Calculated properties

NaLaBiI [P4/mmm] / PBE+D3(BJ) / volume per atom: 34.8 A^3/atom